{"compound": "As3SbSe8", "space_group": "Cm", "method": "DFT (LDA)", "remark": "doubtful: it includes the strain energy of another functional's geometry", "energy of mixing from AsSe2 and SbSe2 in the C2/m structure [meV/atom]": 9.865}
{"compound": "AsSbSe4", "space_group": "Cm", "method": "DFT (LDA)", "remark": "doubtful: it includes the strain energy of another functional's geometry", "energy of mixing from AsSe2 and SbSe2 in the C2/m structure [meV/atom]": 11.51}